Calculated properties

| crystal | symmetry | system | method | remark | result | measured |
|---|---|---|---|---|---|---|
| rhombohedral InSc₂AlS₆ | #146 | - | MACE-MPA-0 (machine-learned potential) | - | lowest optical phonon frequency at Γ (imaginary shown as negative) 86.50 1/cm | - |
| BC8 Si | - | (001) in-plane biaxial strain of -2% | SCC-DFTB (tight binding) | - | lowest optical phonon frequency at Γ (imaginary shown as negative) 165.9 1/cm | - |
| cubic RbPbBr₃ | #221 | under an applied pressure of 2 GPa | PET-OMat-S (machine-learned potential) | - | lowest optical phonon frequency at Γ (imaginary shown as negative) -28.55 1/cm | - |
| PtS₂ | - | 2D form | GGA-PBE | - | lowest optical phonon frequency at Γ (imaginary shown as negative) 286.4 1/cm | - |
| hexagonal-diamond Ge | P63/mmc | -2.4% biaxial strain in the (10-10) plane | GFN1-xTB (tight binding) | - | lowest optical phonon frequency at Γ (imaginary shown as negative) 44.90 1/cm | - |
| orthorhombic TiSiO₄ | #65 | uniaxial [001] strain of +3% | GGA-PBEsol | - | lowest optical phonon frequency at Γ (imaginary shown as negative) 90.37 1/cm | - |
| hexagonal Sn₃Si₃N₈ | #174 | - | PET-MAD-S 1.6+D3(BJ) (machine-learned potential) | - | lowest optical phonon frequency at Γ (imaginary shown as negative) -138.2 1/cm | - |
| tetragonal Sb₂S₂Te | #139 | - | PET-MAD-S 1.6 (machine-learned potential) | - | lowest optical phonon frequency at Γ (imaginary shown as negative) -71.25 1/cm | - |
| trigonal RhCo | #156 | - | MACE-MPA-0 (machine-learned potential) | - | lowest optical phonon frequency at Γ (imaginary shown as negative) 90.21 1/cm | - |
| rhombohedral In₂Ga₃N₅ | #160 | - | PET-OMat-S+D3(BJ) (machine-learned potential) | - | lowest optical phonon frequency at Γ (imaginary shown as negative) 60.87 1/cm | - |
| half-Heusler NbCoSb | F-43m | - | GGA-PBEsol | - | lowest optical phonon frequency at Γ (imaginary shown as negative) 198.9 1/cm | - |
| monoclinic Ta₄NbCrC₄ | #12 | - | PET-OMat-S (machine-learned potential) | - | lowest optical phonon frequency at Γ (imaginary shown as negative) 91.71 1/cm | - |
| Sn5Ge5Si2 | Cm | - | PET-OMat-S (machine-learned potential) | - | lowest optical phonon frequency at Γ (imaginary shown as negative) 32.73 1/cm | - |
| monoclinic ZrNb₃C₂N₂ | #6 | - | MACE-MPA-0 (machine-learned potential) | - | lowest optical phonon frequency at Γ (imaginary shown as negative) 119.3 1/cm | - |
| orthorhombic Si₂N₂O | #36 | (010) in-plane biaxial strain of +1.2% | GGA-PBEsol | - | lowest optical phonon frequency at Γ (imaginary shown as negative) 171.7 1/cm; average ε∞ 3.393; directionally averaged long-wavelength refractive index 1.842 | unstrained Si2N2O (sinoite, Cmc21): refractive index = 1.855 (at 589 nm, greatest principal value) |
| trigonal HgZnS₂ | #156 | (101̄0) in-plane biaxial strain of +0.5% | Stillinger-Weber (force field) | - | lowest optical phonon frequency at Γ (imaginary shown as negative) 71.56 1/cm | - |
| monoclinic PtPdAu₂ | #10 | - | EAM (force field) | - | lowest optical phonon frequency at Γ (imaginary shown as negative) 52.60 1/cm | - |
| rhombohedral TaNb₄N₅ | #166 | - | PET-OMat-S (machine-learned potential) | - | lowest optical phonon frequency at Γ (imaginary shown as negative) 72.07 1/cm | - |
| SnGe4Si7 | Cm | - | PET-MAD-S 1.6 (machine-learned potential) | - | lowest optical phonon frequency at Γ (imaginary shown as negative) 51.90 1/cm | - |
| orthorhombic HgZnSTe | #25 | (001) in-plane biaxial strain of +1.6% | GGA-PBE | - | lowest optical phonon frequency at Γ (imaginary shown as negative) 33.29 1/cm | - |
| FeVO4 | Cmmm | - | MACE-MPA-0 (machine-learned potential) | - | lowest optical phonon frequency at Γ (imaginary shown as negative) -259.2 1/cm | - |
| monoclinic YSc₂AlN₄ | #10 | - | PET-OMAD-S (machine-learned potential) | - | lowest optical phonon frequency at Γ (imaginary shown as negative) -106.5 1/cm | - |
| orthorhombic SiGe | #25 | (001) in-plane biaxial strain of +3% | GFN1-xTB (tight binding) | - | lowest optical phonon frequency at Γ (imaginary shown as negative) 64.86 1/cm | - |
| CdZnSeTe | P3m1 | - | GGA-PBE | - | lowest optical phonon frequency at Γ (imaginary shown as negative) 38.00 1/cm | - |
| CsCl-type LiAg | #221 | uniaxial [110] strain of -1% | vdW-DF-C09 | - | lowest optical phonon frequency at Γ (imaginary shown as negative) 337.4 1/cm | - |
| rhombohedral ScAlN₂ | #166 | - | r²SCAN | - | lowest optical phonon frequency at Γ (imaginary shown as negative) 220.4 1/cm | - |
| Se | P3121 | - | SCAN | doubtful: it relaxed to a cell whose proportions differ from the given one's by over 8% | lowest optical phonon frequency at Γ (imaginary shown as negative) 99.62 1/cm | - |
| In2GaN3 | P-3m1 | +2.25% biaxial strain in the (10-10) plane | GFN1-xTB (tight binding) | - | lowest optical phonon frequency at Γ (imaginary shown as negative) 54.15 1/cm | - |
| tetragonal BaPbHf₂S₆ | #123 | - | MACE-MPA-0 (machine-learned potential) | - | lowest optical phonon frequency at Γ (imaginary shown as negative) -88.90 1/cm | - |
| trigonal Te | #152 | +3.6% equibiaxial strain in (0001), other strain components zero | DFT-LDA | - | lowest optical phonon frequency at Γ (imaginary shown as negative) 82.77 1/cm | - |
| Ga2TeSe | P-3m1 | +3.6% biaxial strain in the (0001) plane, other dimensions held | PBE+D3(BJ) | - | lowest optical phonon frequency at Γ (imaginary shown as negative) 10.52 1/cm | - |
| tetragonal PtAu | #123 | (110) in-plane biaxial strain of -1% | PET-OMAD-S (machine-learned potential) | - | lowest optical phonon frequency at Γ (imaginary shown as negative) 104.6 1/cm | - |